Calculated properties

PBEsol predicts that a lead atom occupying an antimony lattice site (Pb$_{Sb}$) in Sr$_4$SbTe$_3$ (space group Pm$\bar{3}$m) (1 of 4 replaced) has an energy of substitution of 1.01 eV.
PET-OMat-S (machine-learned potential) predicts that Li substituting for Ag (4-fold site) in Sr2Ag3ZnAl4 (space group C222) (1 in 9) has an energy of substitution of 0.33 eV.
PBEsol predicts that a phosphorus atom occupying a sulfur lattice site (P$_{S}$) in Ag$_2$CdSnS$_4$ (space group I$\bar{4}$2m) (1 of 16 replaced) has an energy of substitution of 1.34 eV.
LDA predicts that As substituting for S in Be2SSe (space group P-4m2) (1 in 16) (remark: doubtful: it includes the strain energy of another functional's geometry) has an energy of substitution of 3.43 eV.
r2SCAN gives an aluminum atom occupying a silicon lattice site (Al$_{Si}$) (next to 4 Si) in ordered Sn$_{0.125}$Ge$_{0.25}$Si$_{0.625}$ (space group I$\bar{4}$2m) (1 of 25 replaced) an energy of substitution of 0.80 eV.
PBEsol predicts that Ge substituting for Sn (site 2 of 2) in Sn2PtS3Se3 (space group P3m1) (1 in 8) (remark: doubtful: it includes the strain energy of another functional's geometry) has an energy of substitution of 0.68 eV.
HSE06 predicts that an aluminum atom occupying a gallium lattice site (Al$_{Ga}$) (site 2 of 2) in Sc$_9$Ga$_3$O$_2$ (space group P$\bar{3}$m1) (1 of 6 replaced) has an energy of substitution of 0.29 eV.
LDA gives a tin atom occupying an indium lattice site (Sn$_{In}$) (next to 2 In and 10 Sr) in Sr$_7$In$_3$O$_2$ (space group P2/m) (1 of 6 replaced) (remark: doubtful: it includes the strain energy of another functional's geometry) an energy of substitution of -0.66 eV.
HSE06 predicts that a silver atom occupying a zinc lattice site (Ag$_{Zn}$) in Rb$_4$CdZnSn$_2$ (space group C2/m) (1 of 4 replaced) (remark: doubtful: it includes the strain energy of another functional's geometry) has an energy of substitution of 0.50 eV.
r2SCAN+SOC gives a bismuth atom occupying an arsenic lattice site (Bi$_{As}$) (8-fold site) in WAs$_2$ (space group C2/m) (1 of 24 replaced) (remark: doubtful: it includes the strain energy of another functional's geometry) an energy of substitution of 1.82 eV.
PBEsol gives a silver atom occupying a magnesium lattice site (Ag$_{Mg}$) in BaCaMgAu$_2$ (space group I$\bar{4}$m2) (1 of 5 replaced) an energy of substitution of 0.03 eV.
HSE06 predicts that a phosphorus atom occupying a tellurium lattice site (P$_{Te}$) (next to 2 Be and 2 Zn) in BeZn$_3$Te$_4$ (space group P$\bar{4}$m2) (1 of 16 replaced) (remark: doubtful: it includes the strain energy of another functional's geometry) has an energy of substitution of 1.66 eV.
r2SCAN+SOC predicts that a gold atom occupying a silver lattice site (Au$_{Ag}$) (next to 3 Ga and 6 Sc) in ScAgGa (space group P31m) (1 of 9 replaced) (remark: doubtful: it includes the strain energy of another functional's geometry) has an energy of substitution of -1.32 eV.
HSE06 predicts that a scandium atom occupying an yttrium lattice site (Sc$_{Y}$) in Y$_2$Pt$_3$CuGa$_4$ (space group C222) (1 of 6 replaced) has an energy of substitution of 0.69 eV.
HSE06 gives a gold atom occupying a silver lattice site (Au$_{Ag}$) in Y$_2$PdAg (space group Fm$\bar{3}$m) (1 of 8 replaced) an energy of substitution of -1.14 eV.
r2SCAN gives a copper atom occupying a silver lattice site (Cu$_{Ag}$) in La$_5$Ag$_2$Sb (space group I4/mcm) (1 of 8 replaced) an energy of substitution of 0.16 eV.
r2SCAN gives a molybdenum atom occupying a phosphorus lattice site (Mo$_{P}$) (site 2 of 2) in CaP$_2$N$_4$ (space group Cc) (1 of 8 replaced) an energy of substitution of 2.41 eV.
LDA gives a bromine atom occupying a selenium lattice site (Br$_{Se}$) (site 1 of 3) in La$_8$As$_3$Se$_5$ (space group R$\bar{3}$m) (1 of 10 replaced) (remark: doubtful: it includes the strain energy of another functional's geometry) an energy of substitution of 0.70 eV.
PBEsol gives Ag substituting for Ti in TiS (space group P63/mmc) (1 in 18) an energy of substitution of 3.65 eV.
PBEsol predicts that Co substituting for W in SrWO4 (space group C2/c) (1 in 4) (remark: doubtful) has an energy of substitution of 8.29 eV.
HSE06 predicts that Mo substituting for Ta in TaNi (space group P4/nmm) (1 in 16) has an energy of substitution of 1.00 eV.
r2SCAN+D3(BJ) predicts that a chlorine atom occupying a sulfur lattice site (Cl$_{S}$) (next to 2 In and 1 Sc) in ScInS$_3$ (space group Cc) (1 of 18 replaced) has an energy of substitution of 0.49 eV.
r2SCAN gives an indium atom occupying a palladium lattice site (In$_{Pd}$) in Fe$_2$RhPd (space group P4/mmm) (1 of 8 replaced) (remark: doubtful: it includes the strain energy of another functional's geometry) an energy of substitution of 0.75 eV.
HSE06 gives Cl substituting for Te (3-fold site) in SnSb2Te4 (space group R-3m) (1 in 16) (remark: doubtful: it includes the strain energy of another functional's geometry) an energy of substitution of 0.15 eV.
SOGGA gives a zinc atom occupying a magnesium lattice site (Zn$_{Mg}$) in MgNbGa$_2$ (space group P4/mmm) (1 of 8 replaced) (remark: doubtful: it includes the strain energy of another functional's geometry) an energy of substitution of -0.18 eV.
MACE-MPA-0 (machine-learned potential) predicts that a gadolinium atom occupying an yttrium lattice site (Gd$_{Y}$) (next to 2 As and 4 Se) in Y$_4$AsSe$_3$ (space group Pm$\bar{3}$m) (1 of 16 replaced) has an energy of substitution of -0.06 eV.
r2SCAN+D3(BJ)-ATM predicts that a gallium atom occupying a tin lattice site (Ga$_{Sn}$) in orthorhombic CdSnO$_3$ (1 of 8 replaced) has an energy of substitution of 1.94 eV.
r2SCAN gives an iridium atom occupying a cobalt lattice site (Ir$_{Co}$) in γ′-TiCo$_3$ (1 of 24 replaced) (remark: doubtful) an energy of substitution of -0.91 eV.
PBEsol gives a tin atom occupying a titanium lattice site (Sn$_{Ti}$) (site 2 of 3) in TiTaO$_4$ (space group Cmm2) (1 of 6 replaced) an energy of substitution of 4.56 eV.
HSE06 gives a tin atom occupying an aluminum lattice site (Sn$_{Al}$) (site 2 of 2) in InAlO$_3$ (space group R3) (1 of 8 replaced) (remark: doubtful: it includes the strain energy of another functional's geometry) an energy of substitution of 5.74 eV.
SCAN+rVV10 gives S substituting for Te (12-fold site) in Pd20Te7 (space group R-3) (1 in 14) (remark: doubtful: it includes the strain energy of another functional's geometry) an energy of substitution of 1.26 eV.
PET-OMat-S (machine-learned potential) gives a manganese atom occupying a scandium lattice site (Mn$_{Sc}$) in ScCu$_3$Ga$_2$ (space group P6$_3$/mmc) (1 of 6 replaced) an energy of substitution of 1.74 eV.